First-principles data

Task: estimate the r²SCAN result for the (100) face of gamma-triphosphorus pentanitride (slab thickness = 6.5 Å).
Answer: average distance from each atom to its closest neighbor 1.619 Å, z$_{max}$ − z$_{min}$ of the slab's atomic positions 5.511 Å and minimum atomic pair distance r$_{min}$ 1.537 Å